| Crystal | Symmetry | System | Functional | ⁴⁷Ti Fermi contact term a_iso [MHz] | Dipolar hyperfine constant T for ⁴⁷Ti (A∥ = a_iso + 2T) [MHz] | e²qQ/h of ⁴⁷Ti [MHz] | net spin within the atom's Voronoi cell [electrons] |
|---|---|---|---|---|---|---|---|
| rutile TiO2 | P42/mnm | Ga on Ti's site, charge +1, spin 1, about Cs symmetry, nucleus: Ti with 6 O at 1.84 to 2.13 Å, 2.13 Å from the atom with the most spin, mean of 2 alike | DD-PBE0 on HSE06 geometries | 1.30 | -0.09 | -14.1 | -0.022 |